Computed values

CaY2Pd [P4/mmm, tetragonal]; r2SCAN; average Bader charge of Ca: 1.08 e; average Bader charge of Y: 0.63 e; average Bader charge of Pd: -2.33 e